Q: What does DFT-r2SCAN give for RuTaV in I4mm?
A: The unscreened plasma energy of free electrons is 4.21 eV, the least unscreened plasma energy over polarisations is 3.35 eV, the lowest plasmon is 10.58 eV, the sunlight absorbed by an opaque piece is 38 %, the daylight through a 10 nm film is 12 % and the width of hyperbolic range is 0.00 eV.

Task: estimate the r2SCAN+U+rVV10 result for Cl6CoCsRh in C2.
Answer: electrons per atom (filled shells, Cl 3p) 5.5 and band centre from the valence band top (filled shells, Cl 3p) -2.64 eV

Q: What does r2SCAN+rVV10 give for Cs2I2ORb2 in I4/mmm?
A: The mean electron mass is 0.37 electron masses.

Task: estimate the DFT-r2SCAN result for HSi3Y5 in P6_3/mcm.
Answer: interband ε2 (3 eV) 10 and interband ε2 (5 eV) 8.9

Task: estimate the DFT-r2SCAN result for anti-CdI2-type OTi2.
Answer: elastic constant (C11) 366 GPa, elastic constant (C12) 98.8 GPa, elastic constant (C13) 119 GPa, elastic constant (C33) 378 GPa, elastic constant (C44) 120 GPa and elastic constant (C14) -41.2 GPa

Q: What does DFT-r2SCAN give for α-P4Ru in P2_1/c?
A: The bulk over shear modulus is 1.37, the longitudinal sound speed is 8.03 km/s, the transverse sound speed is 4.88 km/s, the mean sound speed is 5.39 km/s, the Debye temperature is 644 K and the minimum lattice thermal conductivity is 1.6 W/(m K).

Task: estimate the DFT-r2SCAN result for Ti8PdZn3 in P4/mmm.
Answer: electrons per atom (filled shells, Ti 3d) 3.0, band centre from the Fermi level (filled shells, Ti 3d) -1.38 eV, electrons per atom (filled shells, Pd 4d) 9.2, band centre from the Fermi level (filled shells, Pd 4d) -4.04 eV, electrons per atom (filled shells, Zn 3d) 9.9 and band centre from the Fermi level (filled shells, Zn 3d) -7.29 eV

Q: What does DFT-r2SCAN give for LuHSe in P-6m2?
A: The volume is 15 Å³ per atom.

Task: estimate the r2SCAN+rVV10 result for La4PSbTe2 in P2/m.
Answer: width of hyperbolic range 0.00 eV and mean interband ε2 from 800 to 2500 nm 4.6

Task: estimate the r2SCAN+U shifted to the HSE06 gap result for KMnF3 in Pnma.
Answer: refractive index at long wavelengths 1.47, electronic permittivity 2.17, refractive index at 589 nm 1.48, birefringence at long wavelengths 0.002, birefringence at 589 nm 0.002 and Abbe number 75
Measurements on KMnF3 (Pm-3m) find a refractive index of 1.447 (at 589 nm) and an electronic permittivity of 2.07 (infrared reflection).

Task: estimate the r2SCAN shifted to the HSE06 gap result for BaMgO8S2 in R-3.
Answer: onset of direct absorption at 1 per μm 8.73 eV, calculated onset above band gap 0.57 eV, onset of direct absorption at 10 per μm 8.85 eV, direct absorption at 589 nm 0.00 per μm and efficiency of an ideal solar cell 0.5 μm thick by direct absorption 0.0 %

Q: What does DFT-r2SCAN give for Co2Ni5Pd4 in C2/m?
A: The energy of formation is 0.0 eV per atom.